1. CdO3Zn2 (space group #139): r2SCAN meta-GGA E_form -1.37 eV/atom
2. Ta3Mo5 (space group I4/mmm): HSE06 hybrid DFT (remark: doubtful: it includes the strain energy of another functional's geometry) E_form -0.18 eV/atom
3. AlCaMgPt2 (space group #119): PET-OMat-S (machine-learned potential) E_form -0.90 eV/atom
4. Ti4Zr2CoRh5 (space group I4/mmm): DFT (PBEsol) E_form -0.71 eV/atom
5. Ru4ScSn6 (space group #121): BEEF-vdW (remark: doubtful: it includes the strain energy of another functional's geometry) E_form -0.19 eV/atom
6. CRu2YZn2 (space group #123): MACE-MPA-0 (machine-learned potential) E_form -0.29 eV/atom
7. SnSiO4 (space group I41md): SevenNet-l3i5 (machine-learned potential) E_form -1.99 eV/atom
8. Si4Sr5 (space group #12): HSE06 hybrid DFT (remark: doubtful: it includes the strain energy of another functional's geometry) E_form -0.42 eV/atom
9. CaCu2GeS4 (space group #121): PBEsol+D3(BJ) (remark: doubtful: it includes the strain energy of another functional's geometry) E_form -0.82 eV/atom
10. InPt4Sc3 (space group #166): vdW-DF3-opt2 (remark: doubtful: it includes the strain energy of another functional's geometry) E_form -1.11 eV/atom
11. AgCu4 (space group P4/mmm): DFT-LDA (remark: doubtful: it includes the strain energy of another functional's geometry) E_form 0.06 eV/atom
12. Ru5Sc4W (space group #123): PET-MAD-S 1.6 (machine-learned potential) E_form -0.51 eV/atom
13. PbS2Sn (space group #59): DFT (PBEsol) E_form -0.50 eV/atom
14. AsRu5Ta2 (space group #55): r2SCAN+D3(BJ)-ATM E_form -0.42 eV/atom
15. Ga4RhSc5 (space group #123): PET-OMat-S (machine-learned potential) E_form -0.67 eV/atom
16. Bi2Cl2STe (space group #156): PBEsol+D3(BJ) (remark: doubtful: it includes the strain energy of another functional's geometry) E_form -0.66 eV/atom
17. Bi2CaSn2 (space group #63): PET-MAD-S 1.6 (machine-learned potential) (remark: doubtful: it relaxed to a cell whose proportions differ from the given one's by over 8%) E_form -0.26 eV/atom
18. Cu2LaNi (space group #194): optPBE-vdW E_form -0.20 eV/atom
19. CsPS3 (space group #71): AM05 (remark: doubtful: it includes the strain energy of another functional's geometry) E_form -0.69 eV/atom
20. ordered Ga0.5Al0.5Se0.5S0.5 (space group #156), ultrathin sheet, 1 layer: PET-OMAD-S+D3(BJ) (machine-learned potential) E_form -0.63 eV/atom
21. kagome-staircase nickel orthovanadate: HSE06 hybrid DFT (remark: doubtful: it includes the strain energy of another functional's geometry) E_form -2.03 eV/atom
22. BrI5IrLi2 (space group #8): r2SCAN+D3(BJ) E_form -0.93 eV/atom
23. BiLaTe (space group #62): DFT (PBEsol) E_form -1.19 eV/atom
24. Pt8V (space group #139): AM05 (remark: doubtful: it includes the strain energy of another functional's geometry) E_form -0.28 eV/atom